rev-vdW-DF2 run on SiH3SiH2 adsorbed on Si-terminated tetragonal WSi2(112) precovered with 6.4 Br per nm², 1.24 nm² cell (remark: the surface itself rearranges; an adsorbed state may be short-lived; the layer has a lower arrangement that the search missed) finished: nearest surface W distance from adsorbate Si = 2.59 angstrom, shortest Si(adsorbate)–Si(surface) bond length = 2.60 angstrom, nearest surface Si distance from adsorbate H = 1.69 angstrom, d_max(Si-H) within the adsorbate = 1.68 angstrom, d(Si–Si) in the adsorbate = 2.39 angstrom